compound & space group & system & functional & remark & result \\
\hline
CH$_{3}$CH(CH$_{3}$)CH$_{3}$ adsorbed on RhAl(110) exposing both Al and Rh atoms & - & - & rev-vdW-DF2 & - & adsorbate C–C bond length 1.52 Å; d_C–H of the adsorbed species 1.14 Å \\
a free-standing (001) film of 6 cation layers cut from antipolar orthorhombic (Pbca) HfO2 & - & indexed on a 10.0 × 5.2 × 5.0 Å cell, at +3% biaxial strain, bare & r2SCAN+rVV10 & not checked against measurements; the k-mesh can miss a band edge & electron affinity from the bulk CBM, averaged over both surfaces 3.71 eV \\
InAs (F-43m) with Si replacing 3.7% of the As atoms (6.6×10²⁰ cm⁻³) & - & ordered neutral dopants, r2SCAN+rVV10 lattice parameters of the pristine host, spin-orbit coupling neglected & LAK on r2SCAN geometries & not checked against measurements & depth of the Fermi level below the VBM 0.193 eV; conduction band minimum relative to the Fermi level 0.759 eV \\
Ca-doped polar orthorhombic HfO$_{2}$ (Pca2₁) with Ca on 3.12% of cation sites and charge-compensating vacancies on 1.56% of O sites & - & (001)-oriented film at -2% biaxial strain, single Hf$_{31}$CaO$_{63}$ special quasirandom structure & r2SCAN+rVV10 & - & average Bader charge per Ca atom 1.57 e; average Bader charge per Hf atom 2.72 e; average Bader charge per O atom -1.36 e \\
RP Sr$_{5}$Ti$_{4}$O$_{13}$ & - & (001) film at +2% biaxial strain, space group Cmc21 & HSE06 on r2SCAN+rVV10 geometries & not checked against measurements & calculated energy band gap 3.58 eV \\
BH$_{3}$ on the (111) surface of iridium & - & - & detailed balance with unit sticking on r2SCAN+rVV10//rev-vdW-DF2 & the same calculation in rev-vdW-DF2 missed its lab check on binding energies & log10 of the thermal desorption rate constant k$_{des}$ in s⁻¹ at 200 °C -17.8; log10 of the thermal desorption rate constant k$_{des}$ in s⁻¹ at 300 °C -11.8; log10 of the thermal desorption rate constant k$_{des}$ in s⁻¹ at 400 °C -7.6 \\
RuBr(CO)$_{2}$ + Br⁺ + 2e⁻ channel in the electron ionization of gas-phase RuBr$_{2}$(CO)$_{2}$ & - & - & PBE0-D3(BJ)//ωB97X-D3(BJ) & not checked against measurements & E$_{th}$ (thermochemical, 0 K) 14.22 eV \\
surface reaction Ti(NH$_{2}$)Br$_{4}$(ads) → Ti(HBr)(NH)Br$_{3}$(ads) on TiN(100) with N/Ti termination & - & - & optB88-vdW//rev-vdW-DF2 & the same calculation in rev-vdW-DF2 missed its lab check & forward activation barrier from the adsorbed reactant 1.35 eV \\
reactant-side complex (gas-phase ligand exchange, MoO$_{2}$Cl$_{2}$ + AlH$_{3}$ → MoH(O)$_{2}$Cl + AlH$_{2}$Cl) & - & spin singlet & ωB97X-D3(BJ) & - & Mo-Cl internuclear distance for the bond broken in going from reactants to products 2.29 Å; bond order (Mayer) of the Mo–Cl bond broken on going from reactants to products 1.05; Al-H internuclear distance for the bond broken in going from reactants to products 1.82 Å; bond order (Mayer) of the Al–H bond broken on going from reactants to products 0.30; Mo–H separation for the bond created by the reaction 1.80 Å; Mayer bond order of the new Mo–H bond made by the reaction 0.62 \\
Pd2Be & I4/mmm & r2SCAN structure & DFT-HSE06 & - & ballistic-limit conductance per cross-sectional area, current crossing the (001) plane 0.765 ×10¹⁵ S/m²; ballistic-limit conductance per cross-sectional area, current crossing the (100) plane 0.839 ×10¹⁵ S/m²; ballistic-limit conductance per cross-sectional area, current crossing the (110) plane 0.820 ×10¹⁵ S/m²; ballistic-limit conductance per cross-sectional area, current crossing the (101) plane 0.817 ×10¹⁵ S/m²; ballistic-limit conductance per cross-sectional area, current crossing the (111) plane 0.827 ×10¹⁵ S/m² \\
lone cesium atom on a free-standing one-layer 1H-WS$_{2}$ membrane with a small pore of two neighbouring missing S columns & - & at its adsorption site & r2SCAN+rVV10 & this method missed its lab check & out-of-plane distance from the center plane of the sheet 3.72 Å \\
free-standing ZrO$_{2}$ slab (parent phase: tetragonal P42/nmc, orientation: (101), cation layers: 5) & - & indices referred to a 3.6 × 3.6 × 5.2 Å cell, 1 O adsorbed as peroxide per 45 Å² surface cell on each side & one-shot HSE06 on r2SCAN+rVV10 orbitals and geometries & not checked against measurements; the k-mesh can miss a band edge & average ionization potential of the two surfaces 7.67 eV; electron affinity χ (two-surface average) 3.03 eV; calculated energy band gap (counting any surface states) 4.63 eV \\